DFT results

SevenNet-0 (machine-learned potential) gives scandium at the copper position (Sc_Cu) in Cu2 Se4 Sn1 Zn1 in I4̄2m, No. 121 (1 out of 10) a substitution energy E_sub of -2.35 eV.

r2SCAN+rVV10 predicts that lead at the indium position (Pb_In) in Ag1 In1 Zr2 in I4/mmm, No. 139 (1 out of 8) has a substitution energy E_sub of 0.10 eV.

HSE06 predicts that tungsten at the tin position (W_Sn) in L12 Pd₃Sn in Pm3̄m, No. 221 (1 out of 8) (remark: doubtful: it includes the strain energy of another functional's geometry) has a substitution energy E_sub of 2.83 eV.

PET-OMat-S (machine-learned potential) predicts that hafnium at the plutonium position (Hf_Pu) in C15 PuAl₂ (1 out of 16) has a substitution energy E_sub of 0.30 eV.

r2SCAN+rVV10 predicts that cobalt at the nickel position (Co_Ni) in Ni2 Si2 Zr1 in I4/mmm, No. 139 (1 out of 10) has a substitution energy E_sub of 0.25 eV.

PBEsol gives indium at the silicon position (In_Si) in monoclinic Pt₃Si (1 out of 8) a substitution energy E_sub of 1.33 eV.

PBEsol gives aluminum at the mercury position (Al_Hg) in C2 Hg1 I1 K1 N2 in Cmcm, No. 63 (1 out of 6) a substitution energy E_sub of -0.14 eV.

r2SCAN predicts that fluorine at the chlorine position (F_Cl) in Cl1 Lu1 O4 W1 in P1̄, No. 2 (1 out of 4) (remark: doubtful: it includes the strain energy of another functional's geometry) has a substitution energy E_sub of -2.08 eV.

TM predicts that phosphorus at the carbon position (P_C) (site 1 of 4) in ordered Hf₂.₅Zr₀.₅C₂N in P3m1, No. 156 (1 out of 16) (remark: doubtful: it includes the strain energy of another functional's geometry) has a substitution energy E_sub of 1.71 eV.

PET-OMat-S (machine-learned potential) predicts that copper at the silicon position (Cu_Si) in Sc5 Si3 in P6₃/mcm, No. 193 (1 out of 12) has a substitution energy E_sub of 1.88 eV.

LDA predicts that niobium at the titanium position (Nb_Ti) in Pt1 Si1 Ti1 in Pnma, No. 62 (1 out of 8) (remark: doubtful: it includes the strain energy of another functional's geometry) has a substitution energy E_sub of 0.62 eV.

r2SCAN predicts that niobium at the hafnium position (Nb_Hf) in Hf2 Ni1 Ti1 in P4/mmm, No. 123 (1 out of 16) (remark: doubtful: the cells may differ in a second way, such as a distortion that only some of them made, so their differences needn't come from the stated change) has a substitution energy E_sub of 0.23 eV.